First-principles data

TlIn3Br4 [Amm2] by optB86b-vdW => calculated energy band gap 1.32 eV
full-Heusler Ba2AuSb by DD-r²SCANH with spin-orbit coupling => calculated energy band gap 1.07 eV
Cs2KScI6 [Fm-3m] by r²SCAN+rVV10 => calculated energy band gap 2.71 eV
BaHSCl [C2/m] by HSE06 hybrid DFT => calculated energy band gap 4.90 eV